compound	symmetry	method	remark	transverse speed of sound in a polycrystal [km/s]	elastic Debye temperature [K]
MnCu8	I4/mmm	DFT (PBEsol)	not the ground state	2.463	364.3
TiVSn2O8	Immm	DFT (PBEsol)	-	4.193	624.9
BaSr2BPO3	P63mc	DFT (PBEsol)	-	2.844	348.7
ordered TiSi0.25Ge0.75	Cm	PET-MAD-S 1.6 (machine-learned potential)	-	3.494	461.6
ZrCu2Ni2Ga	Imm2	DFT (PBEsol)	-	2.691	382.3
ordered MgS0.25Te0.75	Amm2	DFT-LDA	-	1.938	210.4
AlGa3TiO8	Cm	SevenNet-0 (machine-learned potential)	-	3.833	568.5
Ag2Al2STeSe2	C2	PET-OMAD-S (machine-learned potential)	-	1.943	224.0
Zr2Si2TeSe	P4mm	DFT (PBEsol)	-	3.225	393.2
Sr2La2O2Te3	C2/m	DFT (PBEsol)	-	1.816	197.7
Ca4ZnHg3As4	P1	DFT (PBEsol)	-	1.894	218.0
Mg4Cu4SnSb3	P-43m	PET-OMAD-S (machine-learned potential)	-	2.577	317.4
Co2Ni4Pt3	C2/m	EAM (force field)	-	2.018	294.1
Sr2Sc2O5	C2/m	DFT (PBEsol)	-	3.556	494.0
ordered Ta0.5Nb2.5Si	P-4m2	HSE06 hybrid DFT	-	3.261	426.3
CdPb5Se6	C2/m	PET-OMAD-S (machine-learned potential)	-	1.597	176.6
ordered Hf0.5Ti0.5Fe5	C2/m	PET-OMat-S (machine-learned potential)	-	2.714	391.2
Pd2CoAu	P4/mmm	HSE06 hybrid DFT	-	1.288	176.4
LiCuInAlTe2S2	P1	revPBE0	-	2.203	248.7
Ag2CuRu	P4mm	DFT (PBEsol)	-	2.134	293.8
Ta2VFeCo2	C2/m	HSE06 hybrid DFT	-	2.765	394.5
MoAg8	I4/mmm	DFT (PBEsol)	-	1.689	221.9
InGaAlAs3	P3m1	PBEsol+D3(BJ)	-	2.648	305.1
ordered Ti2Mg0.75Cd0.25	C2/m	PET-MAD-S 1.6 (machine-learned potential)	-	2.841	357.1